Simulation summary

* low-density amorphous InGaZnO4 (4.75 g/cm³), O atom (bonded to 3 In and 1 Zn; 3.46 Å from the defect) at an O vacancy (charge 0; the missing O was bonded to 1 In, 1 Ga and 1 Zn; nearest metals In at 1.7 Å, Ga at 1.7 Å, Zn at 2.4 Å, Ga at 3.0 Å and Zn at 3.7 Å): HSE06 on r2SCAN geometries (remark: such values missed their lab check; a learned potential made the glass; the sign means little, as η is near 1) quadrupole coupling C_Q of ¹⁷O 2.68 MHz